At the r2SCAN+rVV10 level, one NH3 molecule on free-standing monolayer 1H-MoS2 with a vacancy of one Mo and all its six S neighbours (at the top of the permeation barrier) (remark: the gas bonds to the opening on its way, and may stay there; the molecule can also react with the sheet) shows a distance between the center of mass and the sheet midplane of 0.01 Å, an in-plane c.m. offset from the middle of the defect of 0.74 Å, an acute angle between the line from the molecule's N to the mean of its H and the sheet's normal of 90 degrees, a Bader charge q of the molecule of -0.11 e, a shortest N(molecule)–Mo(sheet) distance of 2.29 Å and a shortest H(molecule)–Mo(sheet) distance of 2.29 Å.